Computed values

formula	space group	case	theory	remark	energy relative to the I-42m order [meV/atom]
triclinic Cu2CdHfSe4 (copper cadmium hafnium selenide)	P1, no. 1	-	LDA	doubtful: it includes the strain energy of another functional's geometry	65.81
triclinic AgCuIn2S4 (silver copper indium sulfide)	P1, no. 1	-	HSEsol	doubtful: it includes the strain energy of another functional's geometry	39.06
orthorhombic Ag3AlS4 (silver aluminum sulfide)	Pmm2, no. 25	-	HSE06	doubtful: it includes the strain energy of another functional's geometry	10.22
MgLi2SiS4	Ama2	-	HSE06	doubtful: it includes the strain energy of another functional's geometry	202.6
orthorhombic Ga4GeSb2Te	Fmm2, no. 42	ordered, space group Fmm2	optB88-vdW	doubtful: it includes the strain energy of another functional's geometry	8.477
orthorhombic NaHg2GaS4 (sodium mercury gallium sulfide)	Ama2, no. 40	-	r2SCAN	doubtful: it includes the strain energy of another functional's geometry	37.03
orthorhombic Ag3BiSe4 (silver bismuth selenide)	Pmm2, no. 25	-	HSE06	doubtful: it includes the strain energy of another functional's geometry	77.77
orthorhombic Ag2MgGeSe4	Aem2, no. 39	-	PBEsol	-	61.93
tetragonal SnHg3S4 (tin mercury sulfide)	I-42m, no. 121	-	r2SCAN	doubtful: it includes the strain energy of another functional's geometry	-0.002
NaLi2MoO4	P-421m	-	LDA	doubtful: it includes the strain energy of another functional's geometry	339.2
triclinic Cu2CdSnTe4 (copper cadmium tin telluride)	P1, no. 1	-	PET-OMAD-S (machine-learned potential)	-	46.97
PbCd2HgSe4	C2	-	PBEsol	-	1.262
orthorhombic HfTi2Pt4Sb4 (hafnium titanium platinum antimonide)	Ama2, no. 40	-	r2SCAN	-	-2.151
Ga4SnSb2Te	Fmm2	Fmm2 order	HSE06	doubtful: it includes the strain energy of another functional's geometry	15.87
PdSn3P4	Amm2	-	SevenNet-l3i5 (machine-learned potential)	-	-7.387
orthorhombic Mg2AuInS4 (magnesium gold indium sulfide)	Pmm2, no. 25	-	PBE0	doubtful: it includes the strain energy of another functional's geometry	47.33
tetragonal SrPbSn2O6 (strontium lead tin oxide)	P4/nbm, no. 125	-	revTPSS	doubtful: it includes the strain energy of another functional's geometry	1.678
Cd2GeSe4	Aem2	-	LDA	doubtful: it includes the strain energy of another functional's geometry	32.49
monoclinic CdCu2SiTe4	C2, no. 5	-	PET-OMat-S+D3(BJ) (machine-learned potential)	-	19.91
orthorhombic MgGa2Te4 (magnesium gallium telluride)	Ama2, no. 40	-	revTPSS	-	12.26
MgIn2SnAs4	Aem2	-	CAM-B3LYP	doubtful: it includes the strain energy of another functional's geometry	12.46
orthorhombic CdCu2GeS4	Aem2, no. 39	-	SCAN0	doubtful: it includes the strain energy of another functional's geometry	27.93
orthorhombic NaCuIn2Se4 (sodium copper indium selenide)	Aem2, no. 39	-	Hartree-Fock	doubtful: it includes the strain energy of another functional's geometry	40.91
Mg2SnSiN4	Aem2	-	PBEsol	-	15.57
orthorhombic ordered AlAs0.25Sb0.75	Pmm2, no. 25	-	AM05	doubtful: it includes the strain energy of another functional's geometry	3.300
BeAg2SnTe4	C2	-	r2SCAN	-	-36.18
triclinic Cu2AuGeTe4	P1, no. 1	-	LDA	doubtful: it includes the strain energy of another functional's geometry	4.354
triclinic LiHg2TlTe4 (lithium mercury thallium telluride)	P1, no. 1	-	LDA	doubtful: it includes the strain energy of another functional's geometry	1.538
monoclinic Zn4S2SeTe	C2, no. 5	-	PET-OMAD-S (machine-learned potential)	-	-9.522
SnCu3O4	Pmm2	-	MACE-MPA-0 (machine-learned potential)	-	33.14
orthorhombic CdAu2GeTe4	Amm2, no. 38	-	LDA	doubtful: it includes the strain energy of another functional's geometry	31.27
orthorhombic AgCuAl2Se4 (silver copper aluminum selenide)	Amm2, no. 38	-	WC	doubtful: it includes the strain energy of another functional's geometry	9.053